Simulation summary

α-cristobalite SiO2(101) with a single-silanol density of 4.9 nm⁻², band of the Si-O stretch of OH bonded to Si (2 modes per cell) at the reacting site after the step O-HfI3* + NH3 → O-HfI2(NH2)* + HI (earlier: HfI4 binds at O-H and loses I as HI), 1.6 nm² cell; r2SCAN+rVV10 (remark: such values missed their lab check in r2SCAN+rVV10; the product may have lower forms); harmonic wavenumber of the lowest mode in the band: 969 cm^-1; highest harmonic frequency in the band: 981 cm^-1
β-Si3N4(0001) with 6.0 F and 6.0 NH per nm², band of the Si-F stretch of F bonded to Si (mixed with the antisymmetric Si-N stretch of NH bonded to two Si; motion of the slab's own bonds; 9 modes per cell), 1.5 nm² cell; r2SCAN+rVV10 (remark: such values missed their lab check in r2SCAN+rVV10); harmonic wavenumber of the lowest mode in the band: 873 cm^-1; highest harmonic frequency in the band: 908 cm^-1; harmonic vibrational frequency for an electric field normal to the surface: 908 cm^-1; band position (harmonic, electric vector parallel to the surface): 874 cm^-1